DFT results

With DFT (r2SCAN), we obtain for Cu2CdSnS2Te2 [C2] a Γ-point frequency of the computational cell's topmost phonon branch of 306.4 cm^-1.

Calculations on BaAg2SiS4 [I-42m] with PET-OMat-S+D3(BJ) (machine-learned potential) yield a Γ-point frequency of the computational cell's topmost phonon branch of 509.4 cm^-1.

With DFT-PBEsol, we obtain for Mg4Hg2Te5S [P1] a Γ-point frequency of the computational cell's topmost phonon branch of 320.7 cm^-1 and an alloy formation enthalpy from the Cc parent compounds Mg2HgTe3 and Mg2HgS3 of 27.96 meV per atom.

With SevenNet-0 (machine-learned potential), we obtain for ScGa3InN5 [Imm2] a Γ-point frequency of the computational cell's topmost phonon branch of 577.7 cm^-1.

With DFT (LDA), we obtain for chalcopyrite LiAlTe2 a Γ-point frequency of the computational cell's topmost phonon branch of 354.7 cm^-1.

Calculations on Y3NiAg2 [C2/m] with MACE-MPA-0 (machine-learned potential) yield a Γ-point frequency of the computational cell's topmost phonon branch of 140.9 cm^-1.

Calculations on MgInI2Cl [P4/mmm] with vdW-DF yield a Γ-point frequency of the computational cell's topmost phonon branch of 321.1 cm^-1.

Calculations on Cr2SnGe3 [Amm2] with DFT (r2SCAN) yield a Γ-point frequency of the computational cell's topmost phonon branch of 288.4 cm^-1 and an alloy formation enthalpy from the I4/mmm parent compounds CrSn2 and CrGe2 of 55.08 meV per atom.

With r2SCAN+D4, we obtain for Ba2AgAuO4 [C2/m] a Γ-point frequency of the computational cell's topmost phonon branch of 553.9 cm^-1.

With AM05, we obtain for Mg2TeS [Cm] a Γ-point frequency of the computational cell's topmost phonon branch of 325.5 cm^-1 and an alloy formation enthalpy from the P63mc parent compounds MgTe and MgS of 50.44 meV per atom.

With hybrid DFT (HSE06), we obtain for ZnTlInSnP4 [I-4] a Γ-point frequency of the computational cell's topmost phonon branch of 350.5 cm^-1 and an alloy formation enthalpy from the I-42m parent compounds ZnIn2SnP4 and ZnTl2SnP4 of 0.468 meV per atom.

Calculations on PbGeSnSSe2 [Amm2] with SevenNet-0 (machine-learned potential) yield a Γ-point frequency of the computational cell's topmost phonon branch of 229.0 cm^-1.

With DFT (r2SCAN), we obtain for La5YMo2O12 [P1] (remark: not the ground state) a Γ-point frequency of the computational cell's topmost phonon branch of 568.1 cm^-1 and an alloy formation enthalpy from the R-3 parent compounds Y3MoO6 and La3MoO6 of 6.325 meV per atom.

Calculations on ReO3-type ScF3 with DFT-PBEsol yield a Γ-point frequency of the computational cell's topmost phonon branch of 642.8 cm^-1.

With DFT (r2SCAN), we obtain for Sr2La2Ag2Se3S3 [Cm] a Γ-point frequency of the computational cell's topmost phonon branch of 282.4 cm^-1 and an alloy formation enthalpy from the C2/m parent compounds SrLaAgSe3 and SrLaAgS3 of 17.56 meV per atom.

With hybrid DFT (HSE06), we obtain for AgBTe2 [I-42d] a Γ-point frequency of the computational cell's topmost phonon branch of 539.7 cm^-1.